- zincblende InP, P–Cd complex (P(In)–Cd(In)), ground-state configuration in each charge state: HSE06 transition level above valence band (0/-1) 1.30 eV, pressure coefficient of the transition level's height above the valence band (0/-1) -4 meV/GPa, pressure coefficient of the transition level's depth below the conduction band (0/-1) 93 meV/GPa
- anatase TiO2 with 1 In for Ti and 1 F for O in 16 formula units, lowest arrangement found, stress-free: PBEsol (remark: the same calculation in r2SCAN+rVV10 missed its lab check; these methods wrongly put other TiO2 phases below rutile) energy relative to the rutile phase -39.1 meV per formula unit